DFT results

In₂Ga₅P₃Bi₄ [R3m] by r²SCAN -> atomic volume 28.3 Å^3/atom
SnZnCu₂SeS₃ [Cm] by HSE -> atomic volume 20.9 Å^3/atom
ZnCu₂Ir [I4/mmm] by r²SCAN -> atomic volume 12.7 Å^3/atom
Y2Rh3Zn [R-3m] by PET-MAD-S 1.6 (machine-learned potential) -> atomic volume 17.6 Å^3/atom